Relaxed structures from a DFT study of interstitial O near the interface of Hf0.5Zr0.5O2/SiO2 on Si(001)

They can include metastable forms and reference structures, such as a clean host or a free molecule. Learned potentials proposed many of the starting structures, and made any amorphous part.

A periodic cell (H4Hf17O131Si122Zr16), relaxed in r2SCAN:
290
Lattice="10.8885 0 0 0 10.8885 0 1.0861 -0.355 38.0228" pbc="T T T"
O 2.865 2.745 0.136
O 8.331 8.127 0.193
Si 4.043 3.873 0.28
Si 9.473 9.285 0.257
Si 1.605 1.746 0.414
Si 2.021 7.067 0.378
Si 4.121 9.404 0.41
Si 7.217 6.983 0.495
Si 7.525 1.815 0.566
Si 9.199 3.595 0.596
Si 0.258 8.169 1.537
Si 2.845 0.069 1.608
Si 5.69 2.803 1.647
Si 8.502 0.039 1.711
Si 3.047 5.481 1.719
Si 5.651 8.213 1.737
Si 0.118 2.784 1.848
Si 8.33 5.401 1.794
Si 4.29 1.398 2.97
Si 9.804 6.814 2.993
Si 1.548 9.551 2.994
Si 7.052 9.592 3.041
Si 1.578 4.177 3.067
Si 4.362 6.824 3.125
Si 9.802 1.314 3.19
Si 6.945 4.122 3.155
Si 5.649 0.049 4.378
Si 8.368 2.726 4.436
Si 2.948 2.759 4.372
Si 0.235 5.512 4.437
Si 2.932 8.21 4.382
Si 8.424 8.188 4.364
Si 0.278 -0.03 4.489
Si 5.667 5.489 4.531
Si 1.627 1.394 5.785
Si 7.001 1.384 5.779
Si 4.272 4.103 5.798
Si 9.754 4.113 5.771
Si 1.589 6.867 5.78
Si 7.079 6.859 5.802
Si 9.755 9.52 5.791
Si 4.305 9.565 5.759
Si 8.383 0.02 7.111
Si 0.236 2.752 7.129
Si 5.659 2.754 7.135
Si 2.932 5.495 7.132
Si 5.684 8.215 7.135
Si 2.973 0.041 7.157
Si 8.415 5.473 7.161
Si 0.227 8.183 7.16
Si 4.337 1.404 8.521
Si 9.738 1.385 8.474
Si 1.583 4.139 8.491
Si 7.022 4.107 8.497
Si 4.317 6.833 8.49
Si 9.767 6.831 8.536
Si 1.592 9.553 8.497
Si 7.049 9.571 8.503
Si 11.08 0.005 9.828
Si 2.979 2.81 9.836
Si 5.717 0.052 9.868
Si 8.372 2.733 9.853
Si 5.673 5.472 9.861
Si 11.121 5.468 9.887
Si 2.974 8.205 9.855
Si 8.391 8.202 9.877
Si 1.586 1.406 11.073
Si 9.707 4.11 11.201
Si 1.609 6.846 11.219
Si 7.013 6.842 11.224
Si 4.377 9.563 11.197
Si 7.05 1.387 11.289
Si 4.342 4.131 11.273
Si 9.73 9.563 11.267
Si 2.991 0.113 12.404
Si 11.091 2.684 12.437
Si 2.993 5.542 12.607
Si 8.361 5.488 12.582
Si 5.706 8.213 12.63
Si 11.135 8.202 12.58
Si 8.353 -0.012 12.697
Si 5.702 2.757 12.663
Si 1.562 4.068 13.718
Si 1.694 9.635 13.75
Si 4.304 1.337 13.935
Si 9.812 1.35 13.928
Si 9.757 6.846 13.934
Si 7.031 4.152 14.043
Si 4.28 6.952 14.046
Si 7.026 9.511 14.159
Si 2.653 2.541 15.076
Si 10.969 5.217 15.071
Si 0.582 0.211 15.169
Si 8.76 3 15.184
Si 3.306 8.802 15.224
Si 5.12 10.429 15.249
Si 5.87 5.808 15.325
Si 8.268 7.88 15.464
O 1.589 1.419 15.616
O 9.876 4.115 15.675
O 7.093 6.792 15.778
H 0.878 5.843 16.148
O 3.091 3.334 16.427
O 8.221 2.228 16.525
H 5.393 -0.021 16.648
O 11.228 10.28 16.573
O 5.106 5.485 16.732
O 2.514 8.674 16.687
O 8.951 8.151 16.94
Si 1.319 9.395 17.54
O 6.514 3.645 17.839
Si 7.897 2.824 17.991
Si 2.615 3.411 17.972
O 10.076 5.971 17.961
O 1.101 4.032 18.078
Si 5.327 4.711 18.125
Si 9.817 7.556 18.187
O 11.256 8.293 18.239
O 9.26 3.555 18.496
O 2.666 1.944 18.622
O 3.856 4.236 18.643
Si 10.543 4.568 18.638
O 2.012 10.294 18.691
O 7.484 1.648 19.003
O 5.946 5.604 19.322
O 6.358 9.18 19.367
Si 2.068 0.778 19.551
O 9.038 7.765 19.614
O 11.429 1.239 19.9
O 6.362 10.459 20.129
O 10.754 4.819 20.214
Si 7.545 0.778 20.328
O 9.075 0.297 20.495
Si 6.369 5.216 20.838
O 2.91 0.598 20.911
Si 10.383 1.048 21.09
O 7.826 4.577 21.092
Si 9.174 8.043 21.207
Hf 5.909 8.777 21.296
O 5.281 4.166 21.466
O 6.324 6.678 21.557
O 10.36 8.994 21.577
O 7.034 1.366 21.707
O 3.247 5.758 21.72
Zr 9.738 4.516 21.827
O 10.03 2.446 21.897
O 4.104 8.239 21.988
O 7.813 8.648 21.971
O 9.304 6.647 22.084
O 2.858 3.14 22.209
Si 3.893 4.364 22.241
O 1.511 7.667 22.217
O 11.004 0.3 22.382
Si 2.979 7.167 22.451
O 5.296 10.361 22.625
Hf 3.172 1.03 22.824
O 11.31 4.812 23.177
Zr 11.543 9.231 23.167
O 2.537 9.976 23.339
Zr 7.577 6.667 23.371
Hf 6.542 0.868 23.6
O 4.889 1.994 23.653
O 1.597 1.81 23.78
O 3.841 4.599 23.899
O 6.466 5.033 23.859
Hf 10.43 1.556 23.994
O 8.407 1.973 24.038
O 8.862 4.889 23.956
O 3.316 7.186 24.116
O 5.861 7.624 24.106
Hf 1.849 3.82 24.214
Zr 4.423 9.208 24.168
O 11.462 7.832 24.742
Zr 10.43 6.019 24.8
O 8.723 7.473 24.843
O 10.61 10.638 24.801
O 6.262 10.142 24.92
Hf 5.029 5.934 25.035
O 3.724 0.331 25.12
Zr 7.518 3.623 25.058
O 10.984 3.088 25.302
O 1.392 5.469 25.522
O 6.575 1.672 25.593
Zr 4.534 2.225 25.818
O 2.691 3.022 25.963
O 5.592 4.035 25.97
Hf 2.144 7.314 26.076
O 3.7 8.761 26.096
O 6.705 6.274 26.369
O 3.768 6.037 26.578
O 8.62 9.744 26.6
O 9.773 5.987 26.674
Hf 8.295 7.582 26.85
Zr 6.814 10.63 26.814
O 1.453 0.786 26.92
O 1.257 9.118 26.941
Hf 10.522 10.44 26.85
O 7.995 3.739 26.966
Zr 3.017 10.466 26.974
O 9.929 1.47 27.114
Hf 0.916 2.724 27.211
O 4.715 0.861 27.418
O 6.507 8.782 27.63
Zr 6.489 4.916 27.943
O 1.883 6.864 28.117
O 9.948 7.912 28.121
O 7.287 1.122 28.249
O 10.384 3.919 28.272
O 2.233 3.75 28.403
Hf 8.872 2.501 28.464
O 4.896 3.618 28.464
Zr 3.343 5.462 28.566
O 8.01 6.167 28.618
Hf 9.942 5.855 28.84
O 5.205 6.381 28.931
O 10.595 10.33 28.942
O 2.762 9.696 28.961
Zr 11.7 8.507 29.066
Zr 5.607 1.863 29.275
O 0.897 1.857 29.436
O 7.283 3.46 29.476
Hf 5.77 8.312 29.468
O 5.409 10.452 29.729
O 3.723 1.484 29.966
O 11.063 6.919 30.214
Hf 2.341 2.939 30.291
O 9.241 1.874 30.359
O 2.911 5.071 30.464
O 7.376 8.188 30.465
Hf 3.606 10.346 30.6
Zr 10.873 0.482 30.678
O 9.532 4.674 30.811
O 4.407 8.453 30.975
O 0.892 9.355 30.987
O 5.823 2.515 31.329
Zr 7.903 3.247 31.494
O 1.965 0.856 31.69
O 1.029 3.675 31.726
Si 10.561 4.502 32.036
Si 7.702 8.407 32.031
O 3.473 3.343 32.176
O 7.069 4.96 32.16
Hf 11.155 7.855 32.235
O 2.387 7.204 32.344
O 9.164 7.852 32.302
O 9.868 0.116 32.399
O 7.455 9.959 32.39
Si 4.82 2.59 32.613
Zr 2.5 5.166 32.567
O 7.774 1.707 32.732
O 11.21 5.806 32.721
O 3.21 9.83 32.778
O 6.494 7.606 32.864
Si 8.387 0.249 33.026
O 4.276 1.101 32.996
Hf 4.053 7.948 33.039
Si 2.756 0.47 33.081
O 9.746 3.591 33.146
O 4.727 5.947 33.056
Si 6.374 5.953 33.195
O 5.436 3.322 33.934
O 11.201 8.72 34.018
O 1.933 0.776 34.402
O 2.425 5.216 34.529
O 8.228 0.064 34.646
O 7.191 5.841 34.603
Si 9.977 3.44 34.806
O 3.406 7.636 34.903
O 11.504 2.882 35.142
O 8.783 2.512 35.337
O 9.261 7.474 35.331
O 3.48 2.557 35.413
O 9.64 4.915 35.364
Si 1.954 1.959 35.523
Si 5.107 2.815 35.465
Si 2.44 6.479 35.542
Si 10.755 8.152 35.452
O 6.189 1.587 35.626
Si 8.492 6.066 35.562
Si 7.799 1.252 35.654
O 11.821 6.999 35.84
O 5.438 3.835 36.696
O 10.807 9.25 36.68
O 1.869 1.281 36.993
O 2.882 5.911 37
O 7.879 6.003 37.065
O 8.16 0.798 37.153
H 5.854 9.619 37.221
H 10.772 3.663 37.29
O 4.124 7.913 37.959

A periodic cell (H4Hf17O131Si122Zr16, charge -1, net moment 1 μB), relaxed in r2SCAN:
290
Lattice="10.8885 0 0 0 10.8885 0 1.0861 -0.355 38.0228" pbc="T T T"
O 2.889 2.688 0.163
O 8.356 8.071 0.218
Si 4.06 3.823 0.291
Si 9.491 9.236 0.26
Si 1.617 1.698 0.419
Si 2.038 7.021 0.362
Si 4.147 9.356 0.442
Si 7.232 6.934 0.504
Si 7.538 1.766 0.562
Si 9.218 3.544 0.616
Si 0.281 8.118 1.546
Si 2.86 0.019 1.631
Si 8.516 -0.013 1.717
Si 5.71 2.75 1.664
Si 3.055 5.432 1.723
Si 8.343 5.348 1.812
Si 5.674 8.158 1.768
Si 0.137 2.728 1.87
Si 4.314 1.341 2.996
Si 9.829 6.757 3.011
Si 1.571 9.49 3.018
Si 1.603 4.119 3.089
Si 4.377 6.761 3.145
Si 7.08 9.535 3.069
Si 9.822 1.252 3.208
Si 6.968 4.062 3.18
Si 5.676 -0.012 4.41
Si 2.976 2.702 4.404
Si 2.956 8.148 4.414
Si 8.453 8.127 4.395
Si 8.395 2.663 4.467
Si 0.259 5.451 4.463
Si 0.299 10.798 4.516
Si 5.685 5.427 4.557
Si 1.656 1.33 5.82
Si 7.035 1.316 5.818
Si 4.303 4.039 5.84
Si 9.784 4.046 5.806
Si 1.616 6.8 5.817
Si 7.105 6.791 5.833
Si 4.337 9.499 5.797
Si 9.787 9.455 5.829
Si 8.418 -0.051 7.16
Si 3.007 -0.024 7.199
Si 0.269 2.686 7.174
Si 5.696 2.685 7.178
Si 2.962 5.429 7.18
Si 8.44 5.399 7.199
Si 0.257 8.114 7.204
Si 5.718 8.148 7.179
Si 9.779 1.313 8.527
Si 1.619 4.068 8.548
Si 4.356 6.762 8.541
Si 1.631 9.479 8.543
Si 4.38 1.334 8.57
Si 7.063 4.024 8.554
Si 9.79 6.757 8.575
Si 7.088 9.498 8.561
Si 11.126 -0.068 9.883
Si 5.76 -0.018 9.931
Si 8.413 2.647 9.925
Si 3.03 2.74 9.893
Si 5.71 5.39 9.916
Si 11.143 5.4 9.935
Si 3.02 8.139 9.912
Si 8.422 8.114 9.94
Si 1.651 1.323 11.128
Si 9.747 4.034 11.269
Si 7.042 6.746 11.298
Si 1.647 6.775 11.259
Si 4.428 9.489 11.269
Si 9.774 9.478 11.316
Si 7.095 1.298 11.383
Si 4.389 4.059 11.351
Si 3.06 0.05 12.493
Si 11.166 2.614 12.482
Si 11.199 8.139 12.633
Si 8.385 5.39 12.67
Si 3.023 5.479 12.668
Si 5.717 8.092 12.716
Si 5.745 2.681 12.765
Si 8.397 10.746 12.783
Si 1.639 3.98 13.791
Si 1.767 9.563 13.83
Si 9.917 1.234 13.934
Si 9.825 6.754 13.95
Si 4.362 1.271 14.058
Si 4.256 6.891 14.12
Si 7.111 4.019 14.166
Si 7.059 9.335 14.245
Si 11.026 5.133 15.107
Si 0.683 0.189 15.232
Si 2.752 2.536 15.236
Si 8.89 2.826 15.244
Si 3.359 8.745 15.347
Si 5.197 10.335 15.335
Si 8.38 7.724 15.532
O 1.675 1.399 15.723
O 9.943 4.021 15.697
O 7.474 6.478 16.066
Si 6.598 5.119 16.233
H 0.917 5.819 16.16
O 8.482 1.994 16.604
O 3.179 3.388 16.558
O 11.263 10.262 16.61
H 5.492 -0.125 16.732
O 2.566 8.7 16.808
O 5.218 5.641 16.925
O 9.136 8.246 16.891
O 7.205 4.046 17.292
Si 1.38 9.483 17.638
Si 8.043 2.815 17.953
Si 2.581 3.691 18.05
O 1.006 4.069 17.966
O 10.079 6.018 17.963
Si 9.896 7.617 18.191
O 11.324 8.378 18.372
Si 4.835 5.744 18.515
O 9.368 3.48 18.611
O 3.397 4.968 18.65
O 2.081 10.548 18.636
Si 10.538 4.612 18.667
O 2.738 2.301 18.865
O 7.253 1.826 18.968
O 4.976 7.276 19.079
O 5.928 4.873 19.333
O 8.96 7.827 19.515
Si 2.063 1.005 19.583
O 11.38 1.35 19.839
O 6.518 10.181 19.871
Si 7.356 0.676 20.182
O 10.8 4.917 20.219
O 8.989 0.445 20.299
Hf 5.822 8.365 20.549
Si 6.362 4.882 20.881
O 2.815 0.731 20.963
Si 10.281 1.118 20.988
Si 9.051 8.048 21.128
O 7.832 4.333 21.169
O 6.319 6.449 21.361
O 6.94 1.26 21.622
O 5.224 4.007 21.642
O 10.2 8.997 21.587
O 3.373 5.869 21.657
O 7.58 8.503 21.725
Zr 9.741 4.55 21.817
O 10.014 2.499 21.865
O 4.297 8.366 21.859
O 9.22 6.639 21.968
O 1.647 7.893 21.971
O 10.878 0.331 22.285
O 2.744 3.273 22.276
Si 3.841 4.445 22.308
Si 3.077 7.321 22.306
O 4.898 -0.089 22.716
Hf 3.182 1.132 22.867
Zr 11.532 9.3 23.057
O 11.279 4.904 23.173
Zr 7.495 6.759 23.258
O 2.48 10.076 23.389
Hf 6.402 1.028 23.526
O 1.5 1.865 23.794
O 4.844 2.267 23.784
O 6.416 5.135 23.806
Hf 10.371 1.613 23.912
O 3.732 4.766 23.93
O 8.819 4.951 23.912
O 8.333 2.097 23.984
O 3.309 7.335 23.975
Zr 4.46 9.335 24.039
O 5.849 7.693 24.076
Hf 1.793 3.87 24.224
O 11.435 7.874 24.585
O 10.552 -0.187 24.741
Zr 10.363 6.076 24.765
O 8.666 7.507 24.782
O 6.284 10.228 24.772
Zr 7.476 3.706 24.993
Hf 5.004 6.048 25
O 3.688 0.51 25.177
O 10.904 3.172 25.288
O 1.332 5.563 25.515
O 6.54 1.732 25.634
O 5.575 4.167 25.919
Zr 4.53 2.341 25.974
O 2.637 3.101 25.971
Hf 2.104 7.415 25.951
O 3.665 8.85 25.972
O 6.653 6.349 26.368
O 3.71 6.146 26.526
O 9.708 6.05 26.649
O 8.583 9.774 26.553
Zr 6.769 -0.19 26.713
Hf 8.241 7.632 26.797
Hf 10.478 10.505 26.772
O 1.405 0.839 26.913
O 7.949 3.781 26.932
O 1.191 9.158 26.859
Zr 2.986 10.516 26.897
O 9.886 1.525 27.08
Hf 0.86 2.777 27.159
O 4.747 0.763 27.444
O 6.445 8.847 27.595
Zr 6.424 4.916 27.877
O 1.812 6.942 28.046
O 9.873 7.949 28.121
O 7.298 1.089 28.237
O 4.907 3.408 28.215
O 10.334 3.964 28.257
Hf 8.814 2.543 28.416
O 2.19 3.813 28.381
Zr 3.217 5.565 28.488
O 7.94 6.174 28.601
Hf 9.869 5.899 28.806
O 5.127 6.367 28.883
O 2.727 9.701 28.902
O 10.56 10.378 28.897
Zr 11.637 8.556 29.008
Zr 5.603 1.778 29.259
O 0.874 1.903 29.432
Hf 5.723 8.317 29.414
O 7.214 3.464 29.454
O 5.373 10.452 29.777
O 3.683 1.485 29.943
Hf 2.338 2.973 30.249
O 11.031 6.953 30.183
O 9.205 1.911 30.326
O 2.933 5.1 30.423
O 7.316 8.197 30.44
Zr 10.839 0.523 30.627
Hf 3.531 10.341 30.559
O 9.489 4.692 30.817
O 4.352 8.439 30.933
O 11.769 9.386 30.944
O 5.791 2.519 31.321
Zr 7.867 3.26 31.45
O 1.937 0.87 31.686
O 1.019 3.723 31.68
Si 10.54 4.521 32.019
Si 7.67 8.434 31.995
O 3.452 3.364 32.16
O 7.058 4.971 32.165
Hf 11.13 7.88 32.184
O 2.359 7.227 32.324
O 9.138 7.892 32.262
O 9.849 0.133 32.364
O 7.427 9.987 32.36
Zr 2.48 5.191 32.513
Si 4.795 2.606 32.604
O 7.766 1.734 32.723
O 11.183 5.834 32.698
O 3.197 9.846 32.759
O 6.481 7.629 32.855
Si 8.371 0.269 32.992
O 4.247 1.13 33.022
O 4.718 5.967 33.037
Hf 4.038 7.964 32.995
Si 2.736 0.484 33.065
O 9.775 3.592 33.151
Si 6.362 5.974 33.185
O 5.414 3.332 33.936
O 11.18 8.71 34.002
O 1.924 0.772 34.404
O 2.422 5.216 34.49
O 8.227 0.067 34.619
O 7.176 5.859 34.603
Si 9.988 3.438 34.8
O 3.403 7.641 34.879
O 11.509 2.879 35.173
O 8.8 2.503 35.344
O 9.256 7.463 35.343
O 3.48 2.547 35.443
O 9.631 4.906 35.372
Si 10.756 8.134 35.434
Si 1.956 1.946 35.529
Si 5.106 2.805 35.459
Si 2.446 6.473 35.505
Si 7.809 1.246 35.638
O 6.199 1.586 35.619
Si 8.483 6.057 35.558
O 11.826 6.985 35.826
O 5.443 3.804 36.714
O 10.811 9.215 36.688
O 1.879 1.253 37.002
O 2.895 5.901 36.97
O 8.167 0.778 37.14
O 7.878 5.981 37.071
H 10.797 3.624 37.316
H 5.893 9.578 37.263
O 4.158 7.865 37.98

A periodic cell (H4Hf17O131Si122Zr16, charge -2), relaxed in r2SCAN:
290
Lattice="10.8885 0 0 0 10.8885 0 1.0861 -0.355 38.0228" pbc="T T T"
O 2.864 2.687 0.153
O 8.328 8.072 0.205
Si 4.039 3.818 0.302
Si 9.469 9.231 0.268
Si 1.597 1.695 0.425
Si 2.012 7.014 0.372
Si 4.117 9.351 0.447
Si 7.208 6.933 0.507
Si 7.515 1.759 0.572
Si 9.19 3.537 0.621
Si 2.831 0.013 1.634
Si 0.251 8.108 1.552
Si 5.681 2.737 1.668
Si 3.026 5.425 1.73
Si 8.487 10.867 1.724
Si 8.313 5.343 1.812
Si 5.643 8.151 1.769
Si 0.11 2.72 1.872
Si 4.281 1.334 3
Si 9.795 6.75 3.015
Si 1.538 9.485 3.021
Si 1.57 4.113 3.094
Si 4.344 6.757 3.15
Si 7.046 9.528 3.072
Si 9.79 1.247 3.213
Si 6.936 4.055 3.18
Si 5.638 -0.021 4.413
Si 2.94 2.694 4.406
Si 2.918 8.143 4.419
Si 8.415 8.117 4.398
Si 8.359 2.656 4.47
Si 0.222 5.444 4.467
Si 0.263 10.789 4.52
Si 5.648 5.415 4.554
Si 1.619 1.322 5.821
Si 6.994 1.309 5.818
Si 4.263 4.032 5.841
Si 9.745 4.04 5.81
Si 1.574 6.795 5.821
Si 7.064 6.777 5.83
Si 9.748 9.445 5.831
Si 4.296 9.493 5.801
Si 8.371 -0.064 7.157
Si 2.963 -0.029 7.204
Si 0.231 2.679 7.173
Si 5.652 2.677 7.18
Si 2.919 5.421 7.179
Si 8.398 5.393 7.203
Si 0.211 8.106 7.212
Si 5.671 8.127 7.173
Si 9.737 1.301 8.515
Si 1.572 4.067 8.548
Si 4.305 6.753 8.545
Si 1.587 9.471 8.548
Si 7.039 9.472 8.547
Si 4.333 1.331 8.576
Si 7.016 4.019 8.555
Si 9.739 6.752 8.588
Si 5.699 -0.063 9.909
Si 11.072 -0.079 9.879
Si 8.372 2.631 9.908
Si 2.984 2.749 9.897
Si 5.664 5.386 9.918
Si 11.101 5.399 9.941
Si 2.964 8.126 9.92
Si 8.357 8.101 9.952
Si 1.6 1.319 11.111
Si 7.063 1.237 11.323
Si 9.699 4.02 11.257
Si 6.967 6.748 11.324
Si 1.61 6.753 11.286
Si 4.393 9.446 11.28
Si 9.723 9.463 11.318
Si 4.332 4.077 11.36
Si 2.997 0.024 12.456
Si 11.126 2.617 12.472
Si 11.128 8.121 12.645
Si 5.713 2.612 12.657
Si 8.317 5.359 12.655
Si 3.035 5.549 12.72
Si 5.61 8.038 12.78
Si 8.35 10.73 12.784
Si 1.614 4.005 13.745
Si 1.68 9.581 13.818
Si 9.863 1.246 13.924
Si 4.32 1.252 13.985
Si 9.728 6.727 13.96
Si 7.091 3.866 14.087
Si 6.999 9.32 14.24
Si 4.303 6.809 14.317
Si 10.989 5.127 15.076
Si 0.638 0.219 15.201
Si 2.731 2.539 15.158
O 6.027 4.508 15.188
Si 8.865 2.825 15.258
Si 3.29 8.738 15.256
Si 5.121 10.329 15.288
Si 8.286 7.712 15.566
O 1.647 1.424 15.683
O 9.933 4.01 15.707
H 0.882 5.826 16.12
O 7.325 6.547 16.187
O 3.204 3.374 16.483
O 8.477 2.017 16.642
Si 6.414 5.257 16.591
O 11.236 10.315 16.606
H 5.398 -0.092 16.678
O 2.536 8.725 16.767
O 9.123 8.234 16.89
O 7.318 4.139 17.384
Si 1.377 9.523 17.594
Si 8.104 2.861 17.989
Si 2.662 3.724 17.972
O 1.093 4.135 17.973
O 10.117 6.036 17.99
Si 9.913 7.638 18.18
Si 5.032 5.723 18.436
O 11.319 8.433 18.367
O 3.545 5.008 18.469
O 9.467 3.472 18.644
O 2.097 10.589 18.599
Si 10.61 4.634 18.669
O 2.806 2.351 18.835
O 7.321 1.867 19.02
O 5.152 7.262 19.041
O 5.94 4.803 19.429
Si 2.122 1.047 19.533
O 8.986 7.831 19.528
O 11.449 1.408 19.842
O 6.594 10.19 19.889
Si 7.43 0.69 20.191
O 10.867 4.936 20.231
O 9.063 0.454 20.311
Hf 5.902 8.363 20.535
O 2.884 0.765 20.918
Si 6.408 4.866 20.95
Si 10.357 1.137 20.984
Si 9.102 8.049 21.134
O 7.886 4.332 21.238
O 6.371 6.443 21.401
O 7.016 1.252 21.646
O 10.247 9.004 21.597
O 5.289 3.991 21.738
O 3.433 5.864 21.67
O 7.635 8.5 21.745
Zr 9.807 4.561 21.814
O 4.359 8.365 21.843
O 10.075 2.504 21.884
O 9.281 6.647 21.989
O 1.704 7.889 21.974
O 10.963 0.34 22.275
O 2.78 3.284 22.287
Si 3.884 4.446 22.337
Si 3.141 7.326 22.301
O 4.944 -0.079 22.718
Hf 3.216 1.128 22.824
Zr 0.697 9.297 23.05
O 11.327 4.914 23.19
Zr 7.545 6.762 23.269
O 2.532 10.083 23.364
Hf 6.453 1.031 23.53
O 1.557 1.864 23.805
O 4.873 2.258 23.789
O 6.466 5.14 23.844
Hf 10.423 1.612 23.904
O 8.868 4.963 23.938
O 8.387 2.103 24.004
O 3.768 4.766 23.96
O 3.367 7.344 23.974
Zr 4.505 9.345 24.042
O 5.899 7.702 24.092
Hf 1.83 3.87 24.236
O 11.49 7.882 24.592
O 10.593 -0.189 24.739
Zr 10.41 6.091 24.773
O 8.713 7.525 24.798
O 6.332 10.237 24.776
Zr 7.532 3.713 25.014
Hf 5.051 6.058 25.015
O 3.733 0.488 25.179
O 10.945 3.163 25.294
O 1.37 5.566 25.533
O 6.583 1.742 25.635
Zr 4.557 2.343 25.92
O 2.672 3.101 25.989
O 5.616 4.166 25.953
Hf 2.151 7.416 25.968
O 3.707 8.855 25.981
O 6.69 6.368 26.389
O 3.755 6.152 26.536
O 8.618 9.791 26.566
Zr 6.812 -0.169 26.719
O 9.744 6.058 26.657
Hf 8.281 7.646 26.805
Hf 10.522 10.507 26.772
O 1.44 0.841 26.913
O 1.236 9.163 26.868
Zr 3.028 10.526 26.903
O 7.987 3.795 26.955
O 9.917 1.524 27.095
Hf 0.89 2.777 27.169
O 4.765 0.828 27.446
O 6.472 8.876 27.597
Zr 6.464 4.941 27.901
O 1.865 6.946 28.058
O 9.919 7.96 28.119
O 7.312 1.116 28.247
O 4.904 3.523 28.317
O 10.364 3.967 28.264
Hf 8.848 2.548 28.428
O 2.201 3.824 28.391
Zr 3.278 5.55 28.496
O 7.984 6.192 28.616
Hf 9.911 5.905 28.808
O 5.165 6.403 28.897
O 2.766 9.714 28.912
O 10.6 10.381 28.899
Zr 11.682 8.557 29.013
Zr 5.614 1.828 29.258
O 0.898 1.906 29.433
Hf 5.743 8.351 29.416
O 7.25 3.475 29.466
O 5.395 10.482 29.777
O 3.705 1.506 29.951
O 11.063 6.959 30.187
O 9.235 1.914 30.337
Hf 2.355 2.987 30.253
O 2.948 5.116 30.429
O 7.339 8.216 30.435
Zr 10.865 0.524 30.63
Hf 3.562 10.363 30.57
O 9.513 4.7 30.82
O 4.382 8.465 30.948
O 0.906 9.391 30.951
O 5.814 2.53 31.33
Zr 7.893 3.267 31.46
O 1.955 0.878 31.687
O 1.037 3.729 31.689
Si 10.558 4.53 32.026
Si 7.688 8.439 31.992
O 3.472 3.376 32.159
O 7.072 4.977 32.161
Hf 11.148 7.89 32.19
O 2.376 7.24 32.327
O 9.156 7.893 32.255
O 9.867 0.13 32.365
O 7.445 9.99 32.362
Zr 2.499 5.202 32.517
Si 4.811 2.616 32.608
O 7.787 1.735 32.723
O 11.201 5.843 32.703
O 3.211 9.855 32.771
O 6.5 7.633 32.85
Si 8.391 0.271 32.995
O 4.259 1.138 33.017
O 4.73 5.976 33.032
Hf 4.051 7.975 33.004
Si 2.748 0.493 33.07
O 9.783 3.602 33.151
Si 6.375 5.98 33.181
O 5.421 3.341 33.943
O 11.181 8.721 34.006
O 1.925 0.78 34.4
O 2.437 5.221 34.49
O 8.239 0.07 34.62
O 7.181 5.86 34.599
Si 9.991 3.443 34.805
O 3.413 7.642 34.883
O 11.513 2.886 35.167
O 8.8 2.506 35.337
O 9.257 7.465 35.335
O 3.481 2.546 35.435
O 9.633 4.91 35.373
Si 10.755 8.138 35.438
Si 1.956 1.95 35.532
Si 5.108 2.807 35.465
Si 2.451 6.476 35.51
Si 7.812 1.247 35.639
O 6.201 1.585 35.609
Si 8.483 6.06 35.562
O 11.828 6.987 35.812
O 5.438 3.799 36.722
O 10.804 9.211 36.694
O 1.868 1.252 36.997
O 2.883 5.895 36.972
O 8.163 0.777 37.137
O 7.866 5.982 37.066
H 10.762 3.603 37.314
H 5.858 9.573 37.263
O 4.126 7.861 37.98
